At the HSE06 level, monoclinic Ga6AlInAs7Sb in Cm shows an energy of mixing from Ga6Al2As7Sb and Ga6In2As7Sb in the Cm structure of 2.748 meV/atom.